DFT results

| Formula | Space group | measured | Theory | Remark | Result |
|---|---|---|---|---|---|
| cubic Mg3P2 | - | - | r2SCAN+rVV10 | - | shear modulus 35 GPa; Young's modulus 89 GPa |
| Ca4HfO8Zr | Pbam | - | r²SCAN | - | energy of formation -3.5 eV/atom |
| Al2CaO16Si6 | P1 | Al2CaO16Si6 (phase not stated): formation enthalpy -1828 kcal/mol, or -3.171 eV/atom (298 K) | r²SCAN | - | energy of formation -3.1 eV/atom |
| CuO6Sr2Te | I4/m | - | Boltzmann equation in r2SCAN+U+rVV10 | without scattering by spins | lattice thermal conductivity in r2SCAN+U with dispersion forces at 300 K in the worst direction 2.82 W/(m K); ratio of the best direction's lattice thermal conductivity to the worst's at 300 K by the Boltzmann equation in r2SCAN+U 1.26; mean lattice thermal conductivity at 300 K by the Boltzmann equation in r2SCAN+U 3.31 W/(m K) |